optB88-vdW run on rhombohedral Ge7Si3 in R3m, #160, neutral silicon vacancy defect (site 3 of 3), cell size N_atoms = 30 finished: calculated energy gap between occupied and unoccupied states = 0.000 eV
LDA run on trigonal Mo4SSe7 in P3m1, #156, neutral hydrogen in an interstitial position, cell size N_atoms = 36 finished: calculated energy gap between occupied and unoccupied states = 0.000 eV
PBEsol run on trigonal Hg8S3Se3Te2 in P3m1, #156, bromine substituting for selenium (site 3 of 3), on 1 of 9 sublattice sites finished: calculated energy gap between occupied and unoccupied states = 0.000 eV
vdW-DF-C09 run on orthorhombic Sn3GeO8 in Pmmm, #47 finished: calculated energy gap between occupied and unoccupied states = 0.069 eV
SCAN run on C2Si in P3m1, Ga substituting for C (site 4 of 4), 6.25% Ga finished: calculated energy gap between occupied and unoccupied states = 0.000 eV
HSE06 run on Zr3SiO8 in Cmmm, Nb substituting for Zr (site 2 of 2), 1 in 6 finished: calculated energy gap between occupied and unoccupied states = 2.051 eV, total spin magnetic moment of the cell = 1 Bohr magnetons, maximum site-projected spin moment = 0.751 Bohr magnetons
LDA run on cubic Ag2O in Pn-3m, #224 finished: calculated energy gap between occupied and unoccupied states = 0.000 eV
BLYP run on SrAgAs in P63/mmc, neutral H interstitial, 24-atom cell finished: calculated energy gap between occupied and unoccupied states = 0.000 eV
rev-vdW-DF2 run on Pb2Bi2Te5 in P-3m1 finished: calculated energy gap between occupied and unoccupied states = 0.000 eV
PBEsol run on B2NP in P3m1, Ge substituting for P, 25% Ge finished: calculated energy gap between occupied and unoccupied states = 0.000 eV
PBE run on Li2MnV3O8 in R3, neutral Li vacancy (6-fold site), 28-atom cell finished: calculated energy gap between occupied and unoccupied states = 0.000 eV
PBEsol run on monoclinic Ge5SiN8 in Pm, #6, antimony substituting for germanium (site 2 of 5), on 1 of 10 sublattice sites finished: calculated energy gap between occupied and unoccupied states = 0.000 eV
PBE run on P2-NaCoO2, lead substituting for sodium, dopant: Pb, 25% finished: calculated energy gap between occupied and unoccupied states = 0.000 eV
LAK run on monoclinic In2Ga3As3Sb2 in Cm, #8 finished: calculated energy gap between occupied and unoccupied states = 0.000 eV
PBEsol run on tetragonal ZnO (zinc oxide) in I4/mmm, #139, iron substituting for zinc, doped with 12.5% iron and biaxially strained by -0.8% in the (001) plane (remark: doubtful: the moment doesn't fit the electron count, so bands are partly filled on this k-mesh) finished: calculated energy gap between occupied and unoccupied states = 0.000 eV
HSEsol run on hexagonal WMoS2Te2 in P-6m2, #187 finished: calculated energy gap between occupied and unoccupied states = 0.000 eV
PBE+D3(BJ) run on trigonal In4Ga2As5Sb in P3m1, #156, silicon substituting for arsenic (site 1 of 5), dopant: Si, 6.67% finished: calculated energy gap between occupied and unoccupied states = 0.000 eV
HSE06@PBE run on trigonal InGaPSb in P3m1, #156 (remark: doubtful: the step to a band edge, which was taken from another method's bands, may not hold here) finished: calculated energy gap between occupied and unoccupied states = 0.000 eV
PBE0 run on Pb2ZnO3 in P4mm, In substituting for Pb (site 3 of 4), 25% In finished: calculated energy gap between occupied and unoccupied states = 1.043 eV, total spin magnetic moment of the cell = 1 Bohr magnetons, maximum site-projected spin moment = 0.318 Bohr magnetons
PBEsol run on B20 CoSi in P213, #198, iron substituting for cobalt, on 1 of 16 sublattice sites finished: calculated energy gap between occupied and unoccupied states = 0.000 eV
PBE+D3(BJ) run on ZrSnS4 in P2/m, As substituting for S (next to 1 Sn and 2 Zr), 1 in 16 finished: calculated energy gap between occupied and unoccupied states = 0.000 eV
PBEsol run on orthorhombic In2Al2PSb3 in Pmm2, #25, tin substituting for indium (next to 4 Sb), dopant: Sn, 12.5% finished: calculated energy gap between occupied and unoccupied states = 0.000 eV
HSEsol run on trigonal Zn6S4SeTe in P3m1, #156, aluminum substituting for zinc (site 5 of 6), dopant: Al, 16.7% finished: calculated energy gap between occupied and unoccupied states = 0.000 eV
PBE+D3 run on trigonal Cd5HgZn2Se8 (cadmium mercury zinc selenide) in P3m1, #156, antimony substituting for cadmium (site 5 of 5), dopant: Sb, 6.67% finished: calculated energy gap between occupied and unoccupied states = 0.000 eV